{"compound": "monoclinic Hf2TiSiO8", "space_group": "No. 6", "method": "DFT-PBEsol", "remark": "doubtful: the cell and its end members may not have kept one structure", "ΔE_mix vs. P21/m HfTiO4 and P21/m HfSiO4 [meV per atom]": 49.78}